DFT results

BeZrN2 (P3m1)
functional: r2SCAN
mean atomic volume: 10.6 Å³ per atom

NaAsSeS (Pm)
functional: r2SCAN+rVV10
mean atomic volume: 23.4 Å³ per atom

BPH4 (#38)
functional: r2SCAN+rVV10
mean atomic volume: 10.0 Å³ per atom

B2O3NH3 (#1)
functional: r2SCAN
mean atomic volume: 8.0 Å³ per atom